SrMgSn (space group Pnma) by PBEsol (remark: without LO-TO splitting) -> top zone-centre optical mode 230 cm-1
ordered Si0.5Ge0.125Sn0.375 (space group Pmm2), under 2 GPa by PET-OMAD-S (machine-learned potential) -> wavenumber of the lowest-lying optical phonon at the Brillouin zone centre (negative if imaginary) 50.23 cm-1
PbSiCSn (space group R3m) by PBEsol -> electronic DOS in a window of about ±0.2 eV centered on the Fermi energy 0.293 states/eV per atom, ⟨v_F⟩ 8.705 10⁵ m/s, VRH shear modulus G 16.22 GPa, isotropic Young's modulus in the Voigt–Reuss–Hill (VRH) scheme 44.43 GPa, elastic constant C11 110.7 GPa, elastic constant C12 48.37 GPa
K3ClBr2 (space group P-3m1) by DD-r²SCANH -> calculated minimum direct band gap 7.634 eV
CaLaIn4 (space group Imm2), uniaxially strained by -3% along [100], zero transverse strain by PBEsol -> electronic DOS in a window of about ±0.2 eV centered on the Fermi energy 0.542 states/eV per atom, E(ε) − E(0) 7.682 meV per atom, uniaxial normal stress (compression negative) -3.175 GPa
ordered Mg0.25Cd0.75S (space group P3m1) by HISS -> calculated minimum direct band gap 3.046 eV
SrGa2O4 (space group C2), constrained to the SrAl2O4 lattice by r2SCAN -> calculated band-gap energy 3.8 eV; vs experiment: unstrained SrGa2O4 (phase not stated): optical gap = 4.7 eV (optical absorption)
Mo2TiSe6 (space group C2/m) by LDA (remark: doubtful) -> electronic DOS in a window of about ±0.2 eV centered on the Fermi energy 0.324 states/eV per atom